compound & case & method & remark & segregation energy from an interstitial site in bulk NiAl (negative if bound) (most stable site) [eV] \\
\hline
interstitial F atom at the Σ9 (221)[1$\bar{1}$0] symmetric tilt boundary of CsCl-structured NiAl & solute coverage of one atom per 0.74 nm² & GGA-PBEsol & not checked against measurements & -2.24 \\